Simulation summary

At the r2SCAN+rVV10 level, BiAgPo2 (space group Pnma, orthorhombic) shows an enthalpy of formation of -0.04 eV/atom.